Calculated properties

At the r2SCAN meta-GGA level, the (001) face of Ga2 Ta7 in No. 139 shows a γ_surf of 0.93 J/m^2. According to r2SCAN meta-GGA, the (100) face of Be1 Cd2 Mg1 S4 in No. 31 has a γ_surf of 0.49 J/m^2. According to r2SCAN meta-GGA, the (130) face of C4 O1 Sc6 in No. 12 has a γ_surf of 1.56 J/m^2. At the DFT (PBEsol) level, the (10-10) surface of W2Co3Ge in P63/mmc (no spin) shows a γ_surf of 2.83 J/m^2. According to r2SCAN+rVV10, the (001) surface of (C3AsN3BrF7)(C3AsN3F8)3 in P1 has a γ_surf of 0.07 J/m^2. At the r2SCAN meta-GGA level, the (110) face of cubic Laves phase GdAl2 shows a γ_surf of 1.39 J/m^2. According to r2SCAN meta-GGA, the (10-17) surface of BaSrO2 in R-3m has a γ_surf of 0.66 J/m^2. According to r2SCAN meta-GGA, the (110) face of Al6 Ba4 O12 Te1 in No. 217 (remark: may be polar) has a γ_surf of 1.20 J/m^2. According to r2SCAN meta-GGA, the (001) face of N2 O3 Sc4 in No. 63 has a γ_surf of 1.07 J/m^2. According to r2SCAN meta-GGA, the (010) face of Be11 Cr1 Se12 in No. 43 has a γ_surf of 0.15 J/m^2. According to r2SCAN meta-GGA, the (201) face of Ag1 Al7 Bi1 Cu15 Ga8 Te32 in No. 81 has a γ_surf of 0.39 J/m^2. At the r2SCAN+rVV10 level, the (310) face of C3 Sc4 in No. 220 (remark: may be polar) shows a γ_surf of 2.17 J/m^2.